{"formula": "Si at the Σ11 (113)[1-10] symmetric tilt grain boundary in fcc Al", "case": "most stable site, one solute atom per 0.93 nm²", "xc": "r2SCAN", "distance between the silicon solute and its closest aluminum neighbor [angstrom]": 2.62, "Q_Bader(Si solute) [e]": -1.78, "atomic volume of the Si solute (Voronoi) [Å^3]": 16.0}